## post-perovskite calcium iridate
AM05 results
spin magnetic moment μS on the iridium atom: 0.12 μB